Compound & System & Method & Remark & Standard Gibbs free energy change at 25 °C [kJ mol⁻¹] \\
\hline
aqueous conversion of [Cu(C3H3NS)(H2O)3]⁺ (tetrahedral, singlet, ligand bound by 1 ring N) to [Cu(C3H3NS)(H2O)2]⁺ (T-shaped, singlet, ligand bound by 1 ring N) & balanced by liquid water; ligand, in any protonation state: thiazole & ωB97M-V/SMD//B3LYP-D4 with 12 explicit outer waters and a learned potential's vibrations & not checked against measurements; unsure by about 10 kJ/mol & 1.0 \\
the aqueous conversion of [Ga(C2H8N2)2(H2O)2]³⁺ (octahedral, singlet, ligand bound by 4 amine N) to [Ga(C2H9N2)2(OH)2(H2O)]³⁺ (trigonal bipyramidal, singlet, ligand bound by 2 amine N, protonated at amine N ×2) & balanced by liquid water; ligand, in any protonation state: ethylenediamine & r2SCAN-D4/SMD//B3LYP-D4 with no outer waters & not checked against measurements & 21.9 \\
the aqueous conversion of [NbO(C6H5O2)(OH)2(H2O)] (distorted octahedral, singlet, ligand bound by 1 phenolic O and 1 phenolic OH, protonated at coordinated phenolic O) to [NbO(C6H5O2)(OH)2(H2O)2] (octahedral, singlet, ligand bound by 1 phenolic O, protonated at phenolic O) & balanced by liquid water; ligand, in any protonation state: catecholate & PBE0-D3(BJ)/SMD//B3LYP-D4 with no outer waters & not checked against measurements & 10.3 \\
aqueous conversion of [TiO(SO4)(H2O)4] (distorted octahedral, singlet, ligand bound by 1 sulfuryl O) to [Ti(SO4)(OH)2(H2O)2] (octahedral, singlet, ligand bound by 2 sulfuryl O) & balanced by liquid water; ligand, in any protonation state: sulfate & PBE0-D3(BJ)/SMD//B3LYP-D4 with no outer waters & not checked against measurements & -5.6 \\
aqueous conversion of [Mn(NH2OH)(H2O)5]²⁺ (octahedral, sextet, ligand bound by 1 O on N, protonated at amine N) to [Mn(NH2OH)(H2O)5]²⁺ (octahedral, sextet, ligand bound by 1 O on NH, protonated at coordinated O on N) & ligand, in any protonation state: hydroxylamine & ωB97M-V/SMD//B3LYP-D4 with no outer waters & not checked against measurements & 9.7 \\
aqueous conversion of [In(C4H3O4)(OH)(H2O)4]⁺ (octahedral, singlet, ligand bound by 1 carboxyl O, protonated at carboxyl O) to [In(C4H3O4)(OH)(H2O)3]⁺ (octahedral, singlet, ligand bound by 2 carboxyl O, protonated at carboxyl O) & balanced by liquid water; ligand, in any protonation state: maleate & LC-ωPBE-D3(BJ)/SMD//B3LYP-D4 with no outer waters & not checked against measurements & -3.1 \\
aqueous conversion of [Ge(OH)3(H2O)2]⁺ (trigonal bipyramidal, singlet) to [Ge(OH)3(H2O)3]⁺ (octahedral, singlet) & liquid water as the balancing species & ωB97M-V/SMD//B3LYP-D4 with 12 explicit outer waters and a learned potential's vibrations & not checked against measurements; unsure by about 10 kJ/mol & 14.0 \\
aqueous conversion of [TiO(C2H3O2)(H2O)4]⁺ (distorted pentagonal bipyramidal, singlet, ligand bound by 2 carboxyl O) to [Ti(C2H3O2)(OH)2(H2O)2]⁺ (octahedral, singlet, ligand bound by 2 carboxyl O) & balanced by liquid water; ligand, in any protonation state: acetate & PBE0-D3(BJ)/SMD//B3LYP-D4 with no outer waters & not checked against measurements & -6.3 \\
aqueous conversion of [NbOF2(OH)3]²⁻ (octahedral, singlet) to [NbO2F2(OH)]²⁻ (trigonal bipyramidal, singlet) & liquid water as the balancing species & PBE0-D3(BJ)/SMD//B3LYP-D4 with no outer waters & not checked against measurements & 2.4 \\
aqueous conversion of [TiF(OH)3(H2O)2] (distorted octahedral, singlet) to [TiF(OH)3] (tetrahedral, singlet) & liquid water as the balancing species & ωB97M-V/SMD//B3LYP-D4 with no outer waters & not checked against measurements & -4.5 \\
aqueous conversion of [In(HO2)(H2O)5]²⁺ (octahedral, singlet, ligand bound by 1 O, protonated at O) to [In(HO2)(H2O)6]²⁺ (capped octahedral, singlet, ligand bound by 1 O, protonated at O) & balanced by liquid water; ligand, in any protonation state: peroxide & ωB97M-V/SMD//B3LYP-D4 with no outer waters & not checked against measurements & 13.3 \\
aqueous conversion of [Ag(NH2OH)(H2O)3]⁺ (roughly seesaw, singlet, ligand bound by 1 amine N, protonated at O on N) to [Ag(NH2OH)(H2O)2]⁺ (T-shaped, singlet, ligand bound by 1 amine N, protonated at O on N) & balanced by liquid water; ligand, in any protonation state: hydroxylamine & PBE0-D3(BJ)/SMD//B3LYP-D4 with no outer waters & not checked against measurements & -4.0 \\
aqueous conversion of [B(OH)4]⁻ (tetrahedral, singlet) to [BO(OH)2]⁻ (trigonal planar, singlet) & liquid water as the balancing species & LC-ωPBE-D3(BJ)/SMD//B3LYP-D4 with no outer waters & not checked against measurements & 10.6 \\
aqueous conversion of [TaF4(OH)(H2O)] (octahedral, singlet) to [TaF4(OH)(H2O)2] (capped trigonal prismatic, singlet) & liquid water as the balancing species & ωB97M-V/SMD//B3LYP-D4 with no outer waters & not checked against measurements & 24.1 \\
aqueous conversion of [Al(C6H8N3O2)(H2O)3]²⁺ (octahedral, singlet, ligand bound by 1 amine N, 1 carboxyl O and 1 ring N, protonated at ring N) to [Al(C6H10N3O2)(OH)2(H2O)2]²⁺ (trigonal bipyramidal, singlet, ligand bound by 1 carboxyl O, protonated at amine N and ring N ×2) & balanced by liquid water; ligand, in any protonation state: L-histidinate & LC-ωPBE-D3(BJ)/SMD//B3LYP-D4 with no outer waters & not checked against measurements & 13.1 \\
aqueous conversion of [Cu(C7H5O2)(H2O)5]⁺ (octahedral, doublet, ligand bound by 1 carboxyl O) to [Cu(C7H5O2)(H2O)4]⁺ (square pyramidal, doublet, ligand bound by 1 carboxyl O) & balanced by liquid water; ligand, in any protonation state: benzoate & ωB97M-V/SMD//B3LYP-D4 with no outer waters & not checked against measurements & 1.8 \\